- (2×2) reconstruction of clean InAs(111)B, reaction AsH3(g) → AsH2* + H* (dissociative adsorption) at two atoms of one trimer (bare As and bare As), 1.92 nm² cell: r²SCAN+rVV10 d(As–As) at the TS (bond formed) 2.93 Å, transition-state interatomic distance of the H–As bond made in the reaction 1.53 Å, TS bond length of the As–H bond that is cleaved 2.50 Å, lower-bound estimate of the transition structure's imaginary frequency 399 cm-1